At the r2SCAN+rVV10 level, Se1 Si3 Te4 Y8 (space group R-3m) shows an average Bader charge of Y of 1.72 e, an average Bader charge of Si of -2.17 e, an average Bader charge of Te of -1.42 e and an average Bader charge of Se of -1.55 e. According to DFT (r2SCAN), Al2 Ba1 Mg1 Zn2 (space group P-3m1) has a Ba 5p electron count per atom (filled states) of 6.0, a centre of gravity of the occupied Ba 5p states with respect to the Fermi energy of -13.65 eV, a Zn 3d electron count per atom (filled states) of 10, a centre of gravity of the occupied Zn 3d states with respect to the Fermi energy of -7.59 eV, an Al 3p electron count per atom (filled states) of 3.3 and a centre of gravity of the occupied Al 3p states with respect to the Fermi energy of -2.39 eV. At the DFT (r2SCAN) level, Al2 Cu8 Ga1 (space group C2/m) shows an Al 3p electron count per atom (filled states) of 2.7 and a centre of gravity of the occupied Al 3p states with respect to the Fermi energy of -4.26 eV. According to DFT (r2SCAN), Nd6Pd13Zn4 (space group Im-3m) has an average Bader charge of Nd of 1.56 e, an average Bader charge of Pd of -0.76 e and an average Bader charge of Zn of 0.14 e.